Fe2CaP2, slab cut parallel to the (101) plane, roughly 7 angstroms thick | r2SCAN (remark: doubtful) | density of states within about 0.2 eV of the Fermi level 0.993 states/eV per atom
GaInAsSb in R3m, No. 160, (11-20) face, 4.3 Å thick | PBEsol | surface energy 0.35 J/m²
CuCo in P2/m, No. 10 | PBEsol | shortest distance between two atoms 2.422 Å
ZnCdS2 in P3m1, No. 156, As substituting for S (site 1 of 6), 5.56% As doping | PBEsol (remark: doubtful: the moment doesn't fit the electron count, so bands are partly filled on this k-mesh) | net spin moment of the cell 0.749 μB | largest spin moment on one atom 0.117 μB